Simulation summary

## amorphous In-Ga-Zn oxide (In:Ga:Zn = 1:3:2), mean spectrum of 8 random O atoms, defect-free, quenched sample 8, 1 eV broadening, energy scale calibrated to ZnO's measured peak
r²SCAN with a full core hole results
remark: such values missed their lab check; a learned potential made the glass
O K-edge absorption threshold (taken at a cross-section of 0.25 Mb): 532.46 eV
centre of gravity of the oxygen K-edge X-ray absorption spectrum over 528–548 eV: 538.65 eV
O K-edge XAS peak position (1st of 3 peaks): 535.0 eV
O K-edge XAS peak position (peak 2 of 3): 537.9 eV
O K-edge XANES peak position (peak 3 of 3): 545.1 eV

## CuAu-type InGaAs₂, antimony-on-gallium substitution, net spin 0 μB at charge +2 and 1 μB at charge +1
DD-r²SCAN results
remark: such barriers missed their lab check, and real ones can be far lower
height of the crossing point above the initial-state minimum in the configuration coordinate diagram, electron capture at q = +2: 0.00 eV
electron capture barrier from Marcus theory (initial charge state +2): 0.00 eV
height of the crossing point above the initial-state minimum in the configuration coordinate diagram, hole capture at q = +1: 0.08 eV
nonradiative hole capture barrier in the Marcus approximation, charge state +1 before capture: 0.09 eV